Computed values

N12-SX predicts that Mg2TiSiN4 (space group Pmc21) (remark: doubtful: it includes the strain energy of another functional's geometry) has a total energy with respect to the Pmn21-ordered phase of -13.14 meV per atom.

BLYP gives Pb3SnS4 (space group P4/mmm) (P4/mmm site ordering) (remark: doubtful: it includes the strain energy of another functional's geometry) a total energy with respect to the Pmn21-ordered phase of 7.326 meV per atom.

Stillinger-Weber (force field) gives Zn4SSe3 (space group Pmc21) a total energy with respect to the Pmn21-ordered phase of 0.812 meV per atom.

mBEEF gives CoAuInSb (space group P-1) (remark: doubtful: it includes the strain energy of another functional's geometry) a total energy with respect to the Pmn21-ordered phase of 5.613 meV per atom.

PET-OMat-S (machine-learned potential) gives trilithium tantalate (space group Pmma) a total energy with respect to the Pmn21-ordered phase of 148.1 meV per atom.

rev-vdW-DF2 predicts that SnSSe (space group Pmc21) has a total energy with respect to the Pmn21-ordered phase of 2.011 meV per atom.

MS1 predicts that Cd4S3Se (space group Pmc21) (remark: doubtful: it includes the strain energy of another functional's geometry) has a total energy with respect to the Pmn21-ordered phase of 0.225 meV per atom.

r2SCAN gives MgHF (space group Cmmm) a total energy with respect to the Pmn21-ordered phase of 4.204 meV per atom.